Simulation summary

Cu2S (copper(I) sulfide) in P2_1, no. 4 / r2SCAN+rVV10 / shear elastic modulus 29 GPa / Young's modulus 81 GPa
Ta12Nb3Hg3N7 in P-31m, no. 162 / DFT (r2SCAN) / shear elastic modulus 102 GPa / Young's modulus 265 GPa
W3Ni4Pt2 in Cmcm / DFT (r2SCAN) / shear elastic modulus 105 GPa / Young's modulus 280 GPa
Mg3Pd20Si6 in I4/mmm / DFT (r2SCAN) / shear elastic modulus 48 GPa / Young's modulus 130 GPa
HfNbN2 in R-3m, no. 166 / DFT-PBEsol / shear elastic modulus 185 GPa / Young's modulus 464 GPa
Rb4Hf5O12 in P-3, no. 147 / r2SCAN+rVV10 / shear elastic modulus 44 GPa / Young's modulus 113 GPa
Hg4Ti6Ta4O25 in P-1, no. 2 / r2SCAN+U / shear elastic modulus 44 GPa / Young's modulus 114 GPa
AgBi15O8F32 in P1, no. 1 / r2SCAN+rVV10 / shear elastic modulus 29 GPa / Young's modulus 75 GPa